Calculations on the reaction O-H* + Ru(EtCp)2 → O-Ru(EtCp)* + EtCpH (Ru(EtCp)2 = bis(ethylcyclopentadienyl)ruthenium) at a full inhibitor layer of (dimethylamino)dimethyl(3,3,3-trifluoropropyl)silane (bound by SiMe2(C2H4CF3)(NMe2) + H* → SiC5H10F3* + C2H7N; 2.1 per nm²), less one molecule per cell, on amorphous SiO₂ surface bearing 4.1 OH groups per nm² (1.45 nm² cell, gas at 10 Pa) with transition-state theory on rev-vdW-DF2//r2SCAN+rVV10 (remark: not checked against measurements; from a constrained structure, not a true saddle; one patch of a glass that a learned potential made; the slab has a lower form; with estimated vibrations) yield a log10 of the net rate per site in s⁻¹ at 150 °C, ignoring competing reactions of -21.9, a log10 of the net rate per site in s⁻¹ at 250 °C, ignoring competing reactions of -18.4 and a log10 of the net rate per site in s⁻¹ at 350 °C, ignoring competing reactions of -15.9.
With transition-state theory on rev-vdW-DF2//r2SCAN+rVV10, we obtain for the reaction [C6H5N]H* + Al(iBu)3 → [C6H5N]Al(iBu)2* + isobutane (Al(iBu)3 = triisobutylaluminium) at a full inhibitor layer of aniline (bound by aniline → C6H6N* + ½ H2; 2.7 per nm²) on clean W(110) (1.48 nm² cell, gas at 10 Pa) (remark: not checked against measurements; with estimated vibrations) a log10 of the net rate per site in s⁻¹ at 150 °C, ignoring competing reactions of -1.2, a log10 of the net rate per site in s⁻¹ at 250 °C, ignoring competing reactions of -1.7 and a log10 of the net rate per site in s⁻¹ at 350 °C, ignoring competing reactions of -2.0.
Calculations on the reaction acetone → acetone* (bound by its C and its O) on amorphous HfO₂ surface bearing 6.7 OH groups per nm² (1.19 nm² cell, gas at 10 Pa) with transition-state theory on optB88-vdW//r2SCAN+rVV10 (remark: r2SCAN+rVV10 missed its lab check on sticking probabilities; one patch of a glass that a learned potential made; the product can fall back, so it assumes a further step that takes 1 s; with estimated vibrations) yield a log10 of the net rate per site in s⁻¹ at 150 °C, ignoring competing reactions of -10.2, a log10 of the net rate per site in s⁻¹ at 250 °C, ignoring competing reactions of -11.2, a log10 of the net rate per site in s⁻¹ at 350 °C, ignoring competing reactions of -11.8 and a log10 of the net rate per site in s⁻¹ at 450 °C, ignoring competing reactions of -12.3.
Calculations on the reaction Mo(CO)6 → Mo(CO)5* + CO* at a full inhibitor layer of (dimethylamino)dimethyl(octyl)silane (bound by SiMe2(nOct)(NMe2) → SiC12H28N* + ½ H2; 1.1 per nm²) on bare TiN(100) slab (1.78 nm² cell, gas at 10 Pa) with transition-state theory on rev-vdW-DF2//r2SCAN+rVV10 (remark: not checked against measurements; from a constrained structure, not a true saddle; its electronic state is in doubt; the product can fall back, so it assumes a further step that takes 1 s; with estimated vibrations) yield a log10 of the net rate per site in s⁻¹ at 150 °C, ignoring competing reactions of -8.5, a log10 of the net rate per site in s⁻¹ at 250 °C, ignoring competing reactions of -9.9 and a log10 of the net rate per site in s⁻¹ at 350 °C, ignoring competing reactions of -10.8.
With transition-state theory on r2SCAN+rVV10, we obtain for the reaction Ru(EtCp)(dmpd) → C14H19Ru* + H* (by C-H scission; Ru(EtCp)(dmpd) = (2,4-dimethylpentadienyl)(ethylcyclopentadienyl)ruthenium) at a full inhibitor layer of ethanol (bound by EtOH → C2H5O* + ½ H2; 5.7 per nm²) on clean Ru(0001) (1.57 nm² cell, gas at 10 Pa) (remark: not checked against measurements; an unconfirmed saddle; assumes that the H is carried off; the inhibitors move aside, over an unknown barrier; with estimated vibrations) a log10 of the net rate per site in s⁻¹ at 150 °C, ignoring competing reactions of -12.2, a log10 of the net rate per site in s⁻¹ at 250 °C, ignoring competing reactions of -10.1 and a log10 of the net rate per site in s⁻¹ at 350 °C, ignoring competing reactions of -8.6.
With transition-state theory on ωB97M-V//r2SCAN+rVV10, we obtain for the reaction C8H17S* + H2 → OctSH + H* at a full inhibitor layer of 1-octanethiol (bound by OctSH + OH* → C8H17S* + H2O; 4.5 per nm²) on amorphous Al₂O₃ surface bearing 7.2 OH groups per nm² (1.11 nm² cell, gas at 10 Pa) (remark: r2SCAN+rVV10 missed its lab check on layers' densities and losses; one patch of a glass that a learned potential made; the loss may only thin the layer; the slab has a lower form) a log10 of the net rate per site in s⁻¹ at 150 °C, ignoring competing reactions of -17.0, a log10 of the net rate per site in s⁻¹ at 250 °C, ignoring competing reactions of -13.2, a log10 of the net rate per site in s⁻¹ at 350 °C, ignoring competing reactions of -10.7 and a log10 of the net rate per site in s⁻¹ at 450 °C, ignoring competing reactions of -8.9.
With transition-state theory on r2SCAN+rVV10, we obtain for the reaction O-H* + MoO2Cl2 → O-MoO2Cl* + HCl on Si₀.₅Ge₀.₅(100) with OH on each dimer's Si and H on its Ge, on alternate sides of the row (1.22 nm² cell, gas at 10 Pa) (remark: this method missed its lab check on sticking probabilities; a lower, reacted state exists; one random arrangement of the alloy) a log10 of the net rate per site in s⁻¹ at 150 °C, ignoring competing reactions of 2.6, a log10 of the net rate per site in s⁻¹ at 250 °C, ignoring competing reactions of 1.9, a log10 of the net rate per site in s⁻¹ at 350 °C, ignoring competing reactions of 1.5 and a log10 of the net rate per site in s⁻¹ at 450 °C, ignoring competing reactions of 1.2.
Calculations on the reaction HfCl4 → HfCl3* + Cl* at a full inhibitor layer of diethyl disulfide (bound by Et2S2 → 2 C2H5S*; 2.7 per nm²) on clean Cu(111) (1.48 nm² cell, gas at 10 Pa) with transition-state theory on r2SCAN+rVV10 (remark: not checked against measurements; an unconfirmed saddle; the inhibitors move aside, over an unknown barrier; the product can fall back, so it assumes a further step that takes 1 s; with estimated vibrations) yield a log10 of the net rate per site in s⁻¹ at 150 °C, ignoring competing reactions of -7.1, a log10 of the net rate per site in s⁻¹ at 250 °C, ignoring competing reactions of -8.0 and a log10 of the net rate per site in s⁻¹ at 350 °C, ignoring competing reactions of -8.7.